Simulation summary

1. Fe<sub>4</sub>Pt<sub>2</sub>Pd<sub>2</sub>GaSi<sub>2</sub>Ge (I4mm, tetragonal): SCAN+rVV10 electronic density of states near the Fermi level (within about 0.4 eV) 0.548 states/eV per atom, spin polarization near E<sub>F</sub> -58.18 %, highest spin moment of any atom 2.416 Bohr magnetons
2. ordered Sn<sub>0.125</sub>Si<sub>0.875</sub> (P2<sub>1</sub>/m, monoclinic): r²SCAN+SOC electronic density of states near the Fermi level (within about 0.4 eV) 0.111 states/eV per atom
3. SnW2MoS8 (Pmm2), Ta substituting for W (site 1 of 2), 1 in 4: HSE06+D3(BJ) electronic density of states near the Fermi level (within about 0.4 eV) 0.203 states/eV per atom
4. ordered Sr<sub>0.75</sub>Ca<sub>0.25</sub>Ag (P4/mmm, tetragonal), neutral v<sub>Sr</sub> (site 1 of 3), 32-atom cell: DFT (r2SCAN) electronic density of states near the Fermi level (within about 0.4 eV) 0.675 states/eV per atom